Crystal  System  Functional  Remark  Result
low-cristobalite SiO$_2$ (101) facet terminated by single silanols at 4.9/nm²  Hf atom (in C5H7HfO2; bonded to 2 O and 5 C, and to O of the surface) of the adsorbed product of the step O-Hf(C5H5)(NMe2)(OH)* + H2O → O-Hf(C5H5)(OH)2* + HNMe2 (earlier: HfCp(NMe2)3 binds at O-H and loses NMe2 as HNMe2, then H2O replaces the grafted group's NMe2 with OH, releasing HNMe2), coverage 0.61 per nm²  PBEsol ΔSCF on r2SCAN+rVV10 geometries  not checked against measurements; the product may have lower forms; less sure for a transition metal in a compound  Hf 4f7/2 XPS chemical shift relative to hafnium bonded to 3 N and 5 C in gaseous cyclopentadienyl tris(dimethylamino)hafnium 1.90 eV
diamond cubic Si  Al on a lattice site next to an interstitial O atom (Al$_{\mathrm{Si}}$–O$_{\mathrm{i}}$), charge 0, spin 1/2, about Cs symmetry, nucleus: Si with 3 Si at 2.31 to 2.34 Å and 1 Al at 2.55 Å, with the most spin  PBEsol on HSE06 geometries  this charge is never the stable one; probably depends on the cell's size; sensitive to the k-mesh; the isotropic part lacks core polarization  ²⁹Si isotropic hyperfine coupling constant -21.9 MHz; ²⁹Si anisotropic HFCC A$_{aniso}$ (A∥ = A$_{iso}$ + 2A_aniso) -17.8 MHz
dual cation-doped m-ZrO$_2$ (P21/c) with La on 3.12% and Y on 3.12% of cation sites and charge-compensating vacancies on 1.56% of O sites  stress-free, one quasi-random Zr30LaYO63 cell  r2SCAN+rVV10  -  ECN of La 5.8; average bond length l$_{av}$ of La 2.365 Å; ECN of Zr 6.6; average bond length l$_{av}$ of Zr 2.141 Å; ECN of Y 6.8; average bond length l$_{av}$ of Y 2.258 Å
Ru(0001), with a quarter layer of O in hcp hollows (2×2)  surface Ru atom (bonded to 9 Ru, and to C of the adsorbate; 1.1 Å below the adsorbate-free surface's top heavy atom) beside reacted CF (split into CO (with O from the slab, on Ru) and F (on Ru)), coverage 0.99 per nm²  r2SCAN+rVV10  other products may be lower  smallest bonded Ru–Ru distance 2.64 Å; upper end of the Ru–Ru bond-length range 2.74 Å; distance from surface Ru to the bonded C atom of the adsorbate 1.89 Å